Calculated properties

HSE06 ΔSCF on r²SCAN+rVV10 geometries gives a C atom (in C2H5; bonded to 2 H and C, and to Si of the surface) of reacted AlEt3 (split into C4H10AlCl (with Cl from the slab, with no bond to the surface) and C2H5 (on Si)) on Cl/Si(100)-(2×1) (1 ML, one Cl per dimer atom) (adsorbed at a surface density of 0.85 × 10¹⁴ per cm²) (remark: not checked against measurements; other products may be lower) a core-level C 1s binding-energy shift (relative to C bonded to 2 H, C and Al in gaseous AlEt3) of -0.37 eV. RPBE on rescaled rev-vdW-DF2 geometries predicts that In in place of one Ru atom in the top plane of the stepped Ru(10-15) surface (remark: the same calculation in rev-vdW-DF2 missed its lab check on pure metals) has a substitution energy (In taken from gaseous InH3 minus 3/2 H2, Ru returned to solid Ru) of -3.32 eV and a segregation energy (from the like site 3.9 Å deep, negative if this site is favored) of -2.59 eV. DFT-r2SCAN gives near-interface oxygen vacancy in a-Al2O3/a-In3GaZn2O8 (distance to interface 2 = 2.1 Å, in a-Al2O3, Al coordination number 2) (remark: one site in one model; shallow levels aren't counted; a lower structure may be missing) a stable charge across the gap of amorphous In3GaZn2O8 of 2 e. DFT-HSE06 gives interstitial hydrogen near the interfaces of SiO2 on the polar basal faces of 4H-SiC (4.1 Å into the amorphous SiO2 from interface 2, the C face, (000-1), of 4H-SiC against SiO2, bonded to 1 O at charge +1, bonded to 1 Si at charge -1) (remark: one site in one model; a metastable level; this method missed its lab check) a transition level above valence band of 4H-SiC (0/-1) of 2.16 eV, a transition level below conduction band of 4H-SiC (0/-1) of 0.97 eV, a transition level above valence band of amorphous SiO2 (0/-1) of 4.36 eV and a transition level below conduction band of amorphous SiO2 (0/-1) of 3.11 eV. harmonic transition-state theory on RPBE//rev-vdW-DF2 gives the reaction MoO2F* → MoO2* + F* on Mo(110) precovered with 16.9 Si per nm² (1.12 nm² cell) (remark: the surface itself rearranges; the layer rearranges into a higher form than its reference, and a lower one may exist; an adsorbed state may be short-lived; the barrier may be too high, as the path starts above the reactants' lowest state) a log10 of the forward rate constant in s⁻¹ (200 °C) of 8.9, a log10 of the forward rate constant in s⁻¹ (300 °C) of 9.7 and a log10 of the forward rate constant in s⁻¹ (400 °C) of 10.2. LAK on r²SCAN geometries predicts that an O atom (bonded to 2 In, 1 Ga and 1 Zn; 3.53 Å from the defect) at interstitial H (charge +1; as a hydroxyl; nearest metals Ga at 2.3 Å, Ga at 2.3 Å, Zn at 2.7 Å, In at 2.8 Å and Zn at 3.0 Å) in amorphous In-Ga-Zn oxide (In:Ga:Zn = 2:1:2) (remark: such values missed their lab check; a learned potential made the glass) has a quadrupole coupling C_Q of ¹⁷O of -3.33 MHz. rev-vdW-DF2 gives the loss of one F atom from adsorbed CCF3 to the Ir(111) surface, leaving CCF2* and F* a C-F distance in the transition state (breaking bond) of 1.97 Å, a magnitude of the transition state's imaginary frequency (rigid slab) of 300 cm-1, a net Bader charge on the adsorbate in the transition state of -0.68 e and a zero-point correction to the forward barrier of -0.05 eV. HSE06 on r²SCAN geometries gives an O atom (bonded to 2 In and 2 Zn; 3.98 Å from the defect) at interstitial H (charge -1; as H on metal; nearest metals In at 1.9 Å, In at 2.1 Å, In at 2.8 Å, In at 2.8 Å and Zn at 2.9 Å) in InGaZnO4 in a low-density amorphous state at 4.75 g/cm³ (remark: such values missed their lab check; a learned potential made the glass; the structure isn't a minimum in HSE06; usually not the lowest form at this charge) a quadrupole coupling C_Q of ¹⁷O of 2.97 MHz. r²SCAN+rVV10 predicts that Lu-substituted m-phase HfO2 (P21/c) with a Lu cation fraction of 18.8% and a compensating O-vacancy fraction of 4.69% (cell and ions relaxed to zero stress, single Hf26Lu6O61 SQS cell) (remark: not checked against measurements) has a shortest edge of the pseudocubic cell of 5.154 Å, a middle edge of the pseudocubic cell of 5.183 Å and a longest edge of the pseudocubic cell of 5.301 Å. DFT-r2SCAN predicts that the (Al_Si–C_Si) defect complex in α-quartz silica (P3_221) (defect charge 0, C1 point symmetry) has a bond length C-O (the shortest at the defect) of 1.242 Å and a net spin moment of 1 μB. LDA on r²SCAN+rVV10 geometries gives Y in place of Hf paired with a vacancy of O at the 180° domain wall on (010) in polar orthorhombic (Pca21) HfO2 (with the tetragonal pattern reversed and the polar layers in register, which is locally Pbca, charge +1, defect at (0, 0, 0) and (0.25, -0.25, -0.25) of the non-polar parent's cell, 3-fold O site, one defect per 53 Å² of wall, wall moving with oxygen crossing the cation plane) (remark: not checked against measurements; the defect partly reverses its neighbours; the defect changes its form as the wall passes; a layer can be half reversed, so the wall's places are only nominal; a lower path may be missing; uncorrected for its images' field, which can attract the wall) a barrier for the wall to step through the defect (easier direction) of 0.982 eV, a barrier for the wall to step through the defect (harder direction) of 1.284 eV, a highest overall climb for the wall to pass the defect (easier direction) of 1.319 eV and a highest overall climb for the wall to pass the defect (harder direction) of 1.435 eV. HSE06 on r²SCAN+rVV10 geometries predicts that Ge-substituted anatase TiO2 (5 Ge on Ti sites per 8 formula units) (single quasi-random supercell, zero stress) (remark: the same calculation in r2SCAN+rVV10 missed its lab check; these methods wrongly put other TiO2 phases below rutile) has an energy relative to the rutile phase of 72.6 meV per formula unit. rev-vdW-DF2 gives Zn(C2H5)(a) + WCl5(a) → Zn(C2H5)Cl(a) + WCl4(a) on a W(110) surface (remark: this method missed its lab check; close to its periodic image, so may depend on the cell's size; only an estimate, as no saddle converged; a reactant or product has no intact minimum) an activation barrier from the separately adsorbed reactants of 0.70 eV. HSE06+D3(BJ) predicts that an O dangling bond (one Si back-bond) near the a-SiO2/1L-MoS2 interface (0.5 Å into the amorphous SiO2 from interface 1, Fermi level at the VBM of monolayer MoS2, against H2 molecules) (remark: one site in one model; not checked against measurements) has a formation energy from the H-passivated site (charge -1) of 3.69 eV. PBEsol ΔSCF on r²SCAN+rVV10 geometries gives an S atom (in C2H5S; bonded to C, and to 2 Zn of the surface) of the adsorbed product of the step OH* + EtSH → SEt* + H2O on hydroxylated wurtzite ZnO(0001) with a bridging OH density of 5.6 × 10¹⁴ cm⁻² (adsorbed at a surface density of 0.92 × 10¹⁴ per cm²) (remark: its lab check passed, but had no case like this; the slab has an unscreened polarization field; the slab's own field lowers the top's lines by roughly 0.2 eV against the substrate's; the product may have lower forms) a core-level S 2p3/2 binding energy (from the vacuum level of the adsorbate-free surface, calibrated to one measured line) of 165.50 eV. HISS predicts that oxygen vacancy in amorphous Ga2O3 (number of atoms: 180, sample index: 4, Fermi level: CBM, reference: ½O2) (remark: a learned potential made the glass; not checked against measurements) has a formation energy at the most stable site (charge 0) of 3.24 eV. DFT-r2SCAN gives Cl migration by the interstitial mechanism in alpha-Al2O3 (R-3c) (path: the lowest for long-range travel, charge +1) (remark: not checked against measurements) a migration barrier of 1.62 eV. RPBE//rev-vdW-DF2 gives CH3C(CH2)NCCH3 adsorbed on Si-terminated CoSi2(111) (remark: the same calculation in rev-vdW-DF2 missed its lab check) a formation energy (against CH4(g), NH3(g) and H2(g)) of 6.41 eV. HSE06 on r²SCAN geometries predicts that an O atom (bonded to 1 In and 3 Zn at 1.94 to 2.28 Å) in amorphous In-Ga-Zn oxide (In:Ga:Zn = 1:1:2) (defect-free, quenched sample 6) (remark: such values missed their lab check; a learned potential made the glass) has a quadrupole coupling C_Q of ¹⁷O of -2.95 MHz. DFT-r2SCAN gives a Si_Hf center in monoclinic hafnium oxide (total magnetization (μB): 0 for q = 0, 1 for q = -1, metastable minimum for q = 0) (remark: from an extrapolated curve; such values missed their lab check) a relaxation energy (charge -1, from the geometry of charge 0) of 2.27 eV. r²SCAN ΔSCF on r²SCAN+rVV10 geometries gives a Cl atom (bonded to Si of the surface) of reacted SiMeCl3 (split into CH3Cl2Si (on Ni and Si) and Cl (on Si)) on bare (010) surface of NiSi (space group Pnma, b < a and b < c) (adsorbed at a surface density of 0.89 × 10¹⁴ per cm²) (remark: its lab check passed, but had no case like this; the thin slab distorts; the surface is metastable, as it has a lower form; other products may be lower) a core-level Cl 2p3/2 binding energy (from the Fermi level, calibrated to one measured line) of 198.74 eV. r²SCAN+rVV10 gives the etch step *NbOCl + *Cl → NbOCl2(g) (the Nb is an adatom, and takes Cl from the terrace) on Nb(110) with 0.8 Cl per nm² on its terrace (1.23 nm² cell) (remark: the open-shell product is less sure) a zero-point correction to the reaction energy (to the separated products) of -0.03 eV. r²SCAN+rVV10 gives initially bare TiN(111), ending in Ti, after replacing 6.5 N per nm² by 3 Cl each (surface unit cell of 0.93 nm²) (remark: a rebuilt layer, which a real surface needn't reach; r2SCAN+rVV10's magnetism here may be an artefact; the slab may be too thin) a mean Bader charge before the modification (surface Ti bonded to 1 Cl of the added atoms) of 1.42 e, a mean Bader charge after the modification (surface Ti bonded to 1 Cl of the added atoms) of 1.21 e, a mean length of the intact back bonds to N before the modification (surface Ti bonded to 1 Cl of the added atoms) of 2.096 Å and a mean length of the intact back bonds to N after the modification (surface Ti bonded to 1 Cl of the added atoms) of 2.074 Å. r²SCAN+rVV10 gives Cu single atom + V_S(top) in free-standing 1T-HfS2 monolayer (adsorbed from below) a Bader charge of Cu of 0.36 e, a Hirshfeld moment of Cu of 0.01 μB, a net spin moment of 1 μB, a shortest Cu-S distance of 2.17 Å and a shortest Cu-Hf distance of 2.83 Å.